{"compound": "R-3m RbErS2 (10-14) covered by C2/m CuAl (11-2)", "method": "r²SCAN+rVV10", "remark": "this method failed a lab check: work of separation", "work of separation [J/m²]": 0.883}
{"compound": "Fd-3m LuIr2 (111) covered by Fd-3m LuRh2 (111)", "method": "r²SCAN+rVV10", "work of separation [J/m²]": 5.25, "shortest distance across [Å]": 2.62, "contact potential [eV]": -1.67}
{"compound": "Pnma BaBr2 (001) covered by Fm-3m TiN (100), coincidence cell 2", "method": "r²SCAN+rVV10", "remark": "this method failed a lab check: work of separation", "work of separation [J/m²]": 0.437}
{"compound": "P21/c La2SiO5 (010) covered by P21/c MoO2 (010)", "method": "r²SCAN+rVV10", "remark": "this method failed a lab check: work of separation", "work of separation [J/m²]": 1.36}
{"compound": "Fm-3m Au(111) on R-3c Ga2O3(0001)", "method": "r²SCAN+rVV10", "remark": "this method failed a lab check: work of separation", "work of separation [J/m²]": 1.00}
{"compound": "P63/mmc Ta2AlC(0001) on R3m BaTiO3(11-20)", "method": "r²SCAN+rVV10", "remark": "this method failed a lab check: work of separation", "work of separation [J/m²]": 2.08}
{"compound": "P213 RhSi(110) on P-4m2 AlInAs2(112) [zincblende (110)]", "method": "r²SCAN+rVV10", "remark": "this method failed a lab check: work of separation", "work of separation [J/m²]": 1.35}
{"compound": "Fd-3m Si (110) covered by P42/nmc Zn3P2 (100), coincidence cell 3", "method": "r²SCAN+rVV10", "work of separation [J/m²]": 2.41, "shortest distance across [Å]": 2.27, "interface dipole [eV]": -0.404}
{"compound": "CuAu (101)/B-type pentoxide-type Ta2O5 (111)", "method": "r²SCAN+rVV10", "remark": "this method failed a lab check: a work of adhesion's change between two substrates", "work of separation [J/m²]": 0.700, "work of adhesion (at most twice the metal's surface energy) [J/m²]": 0.700, "contact angle [degrees]": 120}
{"compound": "P63/mmc InSe (0001) covered by I4/mmm Gd2BiO2 (101)", "method": "r²SCAN+rVV10", "remark": "this method failed a lab check: work of separation", "work of separation [J/m²]": 0.496}
{"compound": "Fm-3m Rb2Te (110) covered by Pnma P2O5 (100)", "method": "r²SCAN+rVV10", "work of separation [J/m²]": 0.152, "shortest distance across [Å]": 2.86, "interface dipole [eV]": 0.281}
{"compound": "R-3c TeO3 (10-11) covered by Pnma Cs2S (001)", "method": "r²SCAN+rVV10", "work of separation [J/m²]": 2.17, "shortest distance across [Å]": 1.52, "interface dipole [eV]": -3.08}
{"compound": "P-6m2 MoP(0001) on Pm-3m LaCd(111)", "method": "r²SCAN+rVV10", "work of separation [J/m²]": 3.02, "shortest distance across [Å]": 2.70, "contact potential [eV]": 2.37}
{"compound": "P-43m Cu3VSe4(110) on Fd-3m Si(100), fit 3", "method": "r²SCAN+rVV10", "work of separation [J/m²]": 1.09, "shortest distance across [Å]": 2.21, "interface dipole [eV]": -0.838}
{"compound": "F-43m BeSe (110) covered by P6/mmm YSi2 (10-10)", "method": "r²SCAN+rVV10", "remark": "this method failed a lab check: work of separation", "work of separation [J/m²]": 0.374}
{"compound": "Fm-3m TiC (100) covered by P63/mmc Ti2GaC (0001)", "method": "r²SCAN+rVV10", "work of separation [J/m²]": 4.04, "shortest distance across [Å]": 2.18, "contact potential [eV]": 0.222}
{"compound": "Fm-3m BaO (100) covered by Pm-3m YZn (110), coincidence cell 2", "method": "r²SCAN+rVV10", "remark": "this method failed a lab check: work of separation", "work of separation [J/m²]": 0.927}
{"compound": "I-42d MgGeAs2 (110) covered by I4/mmm SrGa4 (101), coincidence cell 2", "method": "r²SCAN+rVV10", "remark": "this method failed a lab check: work of separation", "work of separation [J/m²]": 1.32}
{"compound": "R-3c PrAlO3 (11-20) covered by C2/m SrBi2O4 (100)", "method": "r²SCAN+rVV10", "work of separation [J/m²]": 0.450, "shortest distance across [Å]": 2.53, "interface dipole [eV]": -1.03}
{"compound": "P6322 BaAl2O4 (0001) covered by Fm-3m Cu (111)", "method": "r²SCAN+rVV10", "remark": "this method failed a lab check: work of separation", "work of separation [J/m²]": 1.17}
{"compound": "RuAl (110)/S-terminated 211 MAX-type Ti2SC (0001)", "method": "r²SCAN+rVV10", "work of separation [J/m²]": 2.22, "work of adhesion (at most twice the metal's surface energy) [J/m²]": 2.22, "contact angle [degrees]": 100, "spacing [Å]": 2.01}
{"compound": "C2/c Y2SiO5 (11-1) covered by P63/mmc Ru (0001)", "method": "r²SCAN+rVV10", "remark": "this method failed a lab check: work of separation", "work of separation [J/m²]": 1.28}
{"compound": "Fm-3m PrH2 (111) covered by Pmmn Cu3Al (100)", "method": "r²SCAN+rVV10", "work of separation [J/m²]": 1.92, "shortest distance across [Å]": 1.76, "contact potential [eV]": 2.06}
{"compound": "P63/mcm Hf5Al3N(10-10) on I-43d Y2C3(110)", "method": "r²SCAN+rVV10", "work of separation [J/m²]": 2.86, "shortest distance across [Å]": 2.00, "contact potential [eV]": 1.98}